[DFT (r2SCAN)] Rb3CrO4F (I4/mcm, No. 140): energy cost of O2 loss = 5.58 eV per molecule, first-stage gravimetric O2 release capacity = 3.4 %